Compound  Symmetry  Functional  Result
HoCo₁₂B₆  R3̄m, rhombohedral  DFT-r2SCAN  mean Bader atomic volume of holmium 15.2 Å^3; mean Bader atomic volume of cobalt 10.3 Å^3; mean Bader atomic volume of boron 7.7 Å^3
CsZnAlF₆  Imma, orthorhombic  DFT-r2SCAN  mean Bader atomic volume of cesium 35.5 Å^3; mean Bader atomic volume of zinc 8.5 Å^3; mean Bader atomic volume of aluminum 3.0 Å^3; mean Bader atomic volume of fluorine 13.8 Å^3
Fr₂CeCl₆  P3̄m1, trigonal  r2SCAN+U  mean Bader atomic volume of francium 43.2 Å^3; mean Bader atomic volume of cerium 17.5 Å^3; mean Bader atomic volume of chlorine 34.3 Å^3
spinel CuCr₂Se₄  -  DFT-r2SCAN  mean Bader atomic volume of copper 14.8 Å^3; mean Bader atomic volume of chromium 10.6 Å^3; mean Bader atomic volume of selenium 25.9 Å^3
C10H18O4Sn2  P-1  r2SCAN+rVV10  mean Bader atomic volume of tin 16.3 Å^3; mean Bader atomic volume of hydrogen 7.0 Å^3; mean Bader atomic volume of carbon 11.1 Å^3; mean Bader atomic volume of oxygen 16.7 Å^3
ThPtAl₄Ge₂  R3̄m, rhombohedral  DFT-r2SCAN  mean Bader atomic volume of thorium 24.4 Å^3; mean Bader atomic volume of platinum 40.2 Å^3; mean Bader atomic volume of aluminum 7.8 Å^3; mean Bader atomic volume of germanium 32.4 Å^3
Y2MnPt7P3  I-4m2  DFT-r2SCAN  mean Bader atomic volume of yttrium 14.1 Å^3; mean Bader atomic volume of manganese 10.4 Å^3; mean Bader atomic volume of platinum 19.7 Å^3; mean Bader atomic volume of phosphorus 14.1 Å^3
Zn(HF)₂(AsF₆)₂  P1̄, triclinic  r2SCAN+rVV10  mean Bader atomic volume of zinc 8.6 Å^3; mean Bader atomic volume of arsenic 5.1 Å^3; mean Bader atomic volume of hydrogen 0.9 Å^3; mean Bader atomic volume of fluorine 14.1 Å^3